| Formula | Case | Theory | Remark | Quadrupole coupling C_Q of ¹⁷O [MHz] | Field-gradient asymmetry η |
|---|---|---|---|---|---|
| amorphous InGaZnO4 of low density (4.75 g/cm³) | O atom (bonded to 2 In and 1 Ga; 3.16 Å from the defect) at an O vacancy (charge +2; the missing O was bonded to 2 In and 1 Zn; nearest metals In at 2.5 Å, Zn at 2.6 Å, In at 2.7 Å, Ga at 3.3 Å and Ga at 3.6 Å) | r2SCAN meta-GGA | such values missed their lab check; a learned potential made the glass; the structure isn't a minimum in HSE06; includes a lasting rearrangement of the glass | 5.35 | 0.22 |